Computed values

Compound	Symmetry	Theory	Remark	Mixing enthalpy with respect to P-31m MgThI6 and P-31m MgThBr6 [meV atom⁻¹]
MgThI2Br4	C2/m	r²SCAN+rVV10	doubtful: it includes the strain energy of another functional's geometry	3.820